Calculated properties

AuCu3Rh2La4 (space group Cm, no. 8), -1% biaxial strain in the (001) plane by PET-MAD-S 1.6 (machine-learned potential) => volume per atom 22.3 Å^3/atom